With r2SCAN, we obtain for AuCd₂In₂Rh (space group P4/mmm) (SL with (m, n) = (4, 4)) an enthalpy of formation of -0.24 eV/atom.
With r2SCAN, we obtain for CoGaPdSr (space group P2₁/m) (SL with (m, n) = (2, 2)) a mass per unit volume of 6.249 g/cm3, an average nearest-neighbour interatomic distance of 2.598 Å, a unit cell dimension a of 5.878 Å, a lattice parameter b of 6.851 Å, a unit-cell edge length c of 8.518 Å and a β (conventional cell) of 90.21 degrees.
Calculations on Ti4Fe2IrRh (space group P4/mmm) (1 + 1 superlattice) with LDA yield a calculated bandgap of 0.00 eV.
Calculations on FePtCo2Pd8 (space group Pm) with r2SCAN yield an electronic density of states near the Fermi level (within about 0.4 eV) of 0.837 states/eV per atom, a DOS spin polarization near E_F of -43.06 % and a maximum site-projected spin moment of 3.512 Bohr magnetons.
Calculations on FeRhZr₄ (space group I422) with PBEsol+DMFT yield a calculated bandgap of 0.00 eV.
Calculations on IrO₄Ru (space group P2₁) (SL with (m, n) = (2, 2)) with r2SCAN yield an electronic density of states near the Fermi level (within about 0.4 eV) of 0.536 states/eV per atom.
Calculations on IrNiSi₃V (space group R3m) with MACE-MPA-0 (machine-learned potential) yield an incompressibility of 154 GPa.
With PBEsol, we obtain for Al₆FeLa₂Ru (space group P4/mmm) (SL with (m, n) = (1, 1)) an enthalpy of formation of -0.45 eV/atom.
Calculations on ordered Zr₀.₅Ti₀.₅GeO₄ (space group P2/c) (SL with (m, n) = (2, 2)) with PBEsol yield a hole conductivity effective mass (directional harmonic mean) of 1.677 m_e.
With PBEsol, we obtain for P₂ScTi₃ (space group I4mm) an enthalpy of formation of -1.17 eV/atom.
With SevenNet-l3i5 (machine-learned potential), we obtain for PtGaSi (space group P4/nmm) a volume of 17.1 Å^3/atom.
With PBEsol, we obtain for CoInSn (space group P4/mbm) (1 + 1 superlattice) a volume of 17.9 Å^3/atom.